First-principles data

1. rhombohedral B2 K3 Pd6 in R-3m, No. 166: r2SCAN meta-GGA net spin moment 0.00 μB per atom
2. cubic Ge1 Li1 Zn1 in F-43m, No. 216: r2SCAN meta-GGA net spin moment 0.00 μB per atom
3. tetragonal Co1 Cs1 K2 O4 in I-42m, No. 121: r2SCAN+U net spin moment 0.00 μB per atom
4. monoclinic K3 O3 S1 V1 in P2_1/m, No. 11: r2SCAN+rVV10 net spin moment 0.00 μB per atom